Calculated properties

Compound; Case; Theory; Remark; Result
4H polytype SiC(11-20), adsorbed F coverage 11.2 nm⁻² on the initially clean surface; reaction 1/2 F2(g) → F(surface), simulation cell with a 1.07 nm² cross-section parallel to the surface; r2SCAN+rVV10; "this method missed its lab check on metals; a rebuilt layer, which a real surface needn't reach"; "mean reaction energy (from zero up to this coverage) -4.61 eV; mean reaction energy (from 7.5 per nm² up to this coverage) -4.34 eV"
F-covered Pd(111) at a coverage of 30.5 F atoms/nm², starting from the clean surface; reaction F(g) → F(surface), simulation cell with a 0.79 nm² cross-section parallel to the surface; r2SCAN+rVV10; "this method missed its lab check; a rebuilt layer, which a real surface needn't reach; its electronic state is in doubt; r2SCAN+rVV10's magnetism here may be an artefact"; mean reaction energy (from zero up to this coverage) -2.99 eV
O-covered Nb(110) at a coverage of 19.6 O atoms/nm², starting from the clean surface; reaction H2O(g) → O(surface) + H2(g), simulation cell with a 0.92 nm² cross-section parallel to the surface; RPBE//r2SCAN+rVV10; "r2SCAN+rVV10 missed its lab check; a rebuilt layer, which a real surface needn't reach"; mean reaction energy (from zero up to this coverage) -1.62 eV
O/H:Ge(100)-(2×1) (one H on every dimer atom, 6.3 O nm⁻²); reaction O(g) → O(surface), simulation cell with a 1.28 nm² cross-section parallel to the surface; rev-vdW-DF2//r2SCAN+rVV10; "r2SCAN+rVV10 missed its lab check on metals; a rebuilt layer, which a real surface needn't reach"; mean reaction energy (from zero up to this coverage) -5.70 eV
clean GaN(10-10) surface after uptake of 6.1 H atoms/nm²; reaction 1/2 H2(g) → H(surface), simulation cell with a 0.99 nm² cross-section parallel to the surface; (RPA+rSE)@PBEsol//r2SCAN+rVV10; not checked against measurements; mean reaction energy (from zero up to this coverage) -0.85 eV
rearranged, initially bare monoclinic ZrO2(001) surface in which 11.2 O atoms per nm² have each been replaced by 2 F; reaction O(surface) + 2 HF(g) → 2 F(surface) + H2O(g), simulation cell with a 1.07 nm² cross-section parallel to the surface; rev-vdW-DF2//r2SCAN+rVV10; "not checked against measurements; a rebuilt layer, which a real surface needn't reach"; "mean reaction energy (from zero up to this coverage) -1.72 eV; mean reaction energy (from 8.4 per nm² up to this coverage) -1.32 eV"
F-bearing fluorinated hexagonal La2O3(0001), restructured, after each of 2.5 O per nm² was replaced by 2 F; reaction O(surface) + F2(g) → 2 F(surface) + 1/2 O2(g), simulation cell with a 1.20 nm² cross-section parallel to the surface; r2SCAN+rVV10; "not checked against measurements; a rebuilt layer, which a real surface needn't reach"; mean reaction energy (from zero up to this coverage) -5.51 eV
pristine Cu2O(111) after adsorption of 4.8 HBr/nm²; reaction HBr(g) → HBr(surface, split or whole), simulation cell with a 1.24 nm² cross-section parallel to the surface; rev-vdW-DF2//r2SCAN+rVV10; "not checked against measurements; a rebuilt layer, which a real surface needn't reach"; "mean reaction energy (from zero up to this coverage) -1.82 eV; mean reaction energy (from 2.4 per nm² up to this coverage) -1.53 eV"
clean InP(110) surface after uptake of 8.2 I atoms/nm²; reaction HI(g) → I(surface) + 1/2 H2(g), simulation cell with a 1.47 nm² cross-section parallel to the surface; RPBE//r2SCAN+rVV10; "r2SCAN+rVV10 missed its lab check on metals; a rebuilt layer, which a real surface needn't reach"; mean reaction energy (from zero up to this coverage) -0.65 eV
N-covered Rh(111) at a coverage of 16.1 N atoms/nm², starting from the clean surface; reaction N(g) → N(surface), simulation cell with a 0.75 nm² cross-section parallel to the surface; RPBE//r2SCAN+rVV10; "r2SCAN+rVV10 missed its lab check; a rebuilt layer, which a real surface needn't reach; r2SCAN+rVV10's magnetism here may be an artefact"; mean reaction energy (from zero up to this coverage) -4.14 eV
diamond(111), with one H on each top C atom, after adsorbing 1.1 HCl per nm²; reaction HCl(g) → HCl(surface, split or whole), simulation cell with a 0.88 nm² cross-section parallel to the surface; r2SCAN+rVV10; "this method missed its lab check on metals; a rebuilt layer, which a real surface needn't reach"; mean reaction energy (from zero up to this coverage) 2.74 eV
initially bare TiO2-terminated tetragonal SrTiO3(001) surface with 2 F in place of each of 0.8 O per nm²; reaction O(surface) + 2 HF(g) → 2 F(surface) + H2O(g), simulation cell with a 1.21 nm² cross-section parallel to the surface; HSE06//r2SCAN+rVV10; not checked against measurements; mean reaction energy (from zero up to this coverage) -2.46 eV